DFT results

adsorbed Co monomer at a type-B step (triangular microfacet) on Al(111) / r2SCAN+rVV10 (remark: this method missed its lab check on barriers; the adatom is metastable, as it's lower once it enters or rearranges the surface; it may sink or react before it hops; a lower route may have been missed) / hopping barrier for interlayer transport down the step, measured from the upper-edge site 0.582 eV
single Nb adatom at a close-packed step on Nb(110) / r2SCAN+rVV10 (remark: this method missed its lab check on barriers; the program warned about an electronic state; the slab's magnetism may be an artefact) / hopping barrier for interlayer transport down the step, measured from the upper-edge site 1.581 eV / E_ES (hopping), descent saddle relative to terrace saddle 1.199 eV